KNiVO4·H2O [Pmn21] by r²SCAN+U => formation energy per atom -1.79 eV per atom
monazite-type bismuth(III) arsenate by GW (G0W0@r²SCAN) => computed E_g^dir 5.53 eV, quasiparticle renormalization factor Z at the VBM 0.77, quasiparticle renormalization factor Z at the CBM 0.83, computed E_g^SOC 4.90 eV, computed direct gap E_g,dir with spin-orbit coupling included 5.03 eV
C10H8N6O7 [P-1] by r²SCAN+rVV10 => conduction-band effective mass at 5° from the a axis 2.5 m₀, effective mass of electrons at an angle of 19° to the crystallographic b axis 14 m₀, effective electron mass at 19° to the ab-plane normal 19 m₀
Li4MnFe3O8 [C2/m, #12] by r²SCAN+U => CBM effective mass 3.20 m₀
Sr3Cu4Sb4 [Immm, #71] by r2SCAN => resistivity × MFP, worst axis 400 ×10⁻¹⁶ Ω m²
La3AlTiSe7 [P63, #173] by r²SCAN+rVV10 => elastic constant C11 81.9 GPa, elastic constant C12 27.9 GPa, elastic constant C13 42.4 GPa, elastic constant C33 80.9 GPa, elastic constant C44 32.8 GPa
V2RhPd [P4/mmm, #123] by r2SCAN => atomic volume 13.8 Å³/atom
(N2H6)2(N2H5)2(P6O18) [P-1, #2] by r²SCAN+rVV10 => number of electrons in occupied 1s states per H atom 0.4, VBM-referenced center of mass of the occupied H 1s partial DOS -6.94 eV
C10H20Cl2N4Pd [P21/c, #14] by r²SCAN+rVV10 => number of electrons in occupied 2p states per N atom 3.3, VBM-referenced center of mass of the occupied N 2p partial DOS -4.87 eV, number of electrons in occupied 1s states per H atom 0.7, VBM-referenced center of mass of the occupied H 1s partial DOS -5.80 eV, number of electrons in occupied 4d states per Pd atom 8.7, VBM-referenced center of mass of the occupied Pd 4d partial DOS -1.93 eV
Ru(CO)6(BF4)2 [I4/m, #87] by r²SCAN+rVV10 => number of electrons in occupied 2p states per O atom 4.2, VBM-referenced center of mass of the occupied O 2p partial DOS -4.41 eV, number of electrons in occupied 2p states per F atom 5.6, VBM-referenced center of mass of the occupied F 2p partial DOS -1.76 eV
Na4SrHg3F12 [Im-3, #204] by HSE06 => computed energy band gap 3.96 eV
ZrPd6Pt [P4/mmm, #123] by r2SCAN => absorptive part of the interband relative permittivity at 3 eV 17, absorptive part of the interband relative permittivity at 5 eV 6.9
Hf5MoRu4 [P4/mmm, #123] by r2SCAN => resistivity × MFP, worst axis 32.6 ×10⁻¹⁶ Ω m²
HfCu2 [P6/mmm, #191] by r2SCAN => electric field gradient V_zz at Hf 10.4 ×10²¹ V/m², electric field gradient asymmetry η at the hafnium nucleus 0.00, abs(C_Q) for Hf 851 MHz, highest pure quadrupole resonance frequency of hafnium 182 MHz, electric field gradient V_zz at Cu 6.62 ×10²¹ V/m², electric field gradient asymmetry η at the copper nucleus 0.00
SrNi2IrGa4 [R-3m, #166] by r2SCAN => density of states at the Fermi level with spin-orbit coupling 0.46 per eV per atom
SrPd2In2 [I4/mmm, #139] by r2SCAN => mean Bader atomic volume of strontium 20.1 Å3, mean Bader atomic volume of palladium 25.0 Å3, mean Bader atomic volume of indium 23.8 Å3